Simulation summary

* K2DyCl5 (Pnma): r²SCAN+rVV10 ω_max(Γ) without LO-TO splitting 265 cm-1, wavenumber of the most intense Raman band in the 120–400 cm⁻¹ region 249 cm-1, Raman efficiency of the most intense line between 120 and 400 cm⁻¹ 38.7 10⁻⁹ per cm and steradian, Raman area ratio A_peak/A_total (strongest peak within 120–400 cm⁻¹ over full spectrum) 35 %, differential Raman cross-section per unit volume summed over all non-LO lines between 120 and 400 cm⁻¹ 90.0 10⁻⁹ per cm and steradian
* Sr2CrO3Cl (P4/nmm): r²SCAN+U ω_max(Γ) without LO-TO splitting 668 cm-1, fraction of the total IR intensity in the strongest line 33 %, integrated intensity of the strongest infrared band 1476 km/mol per formula unit, volume-normalized sum of all IR mode intensities 41.37 km/mol per Å³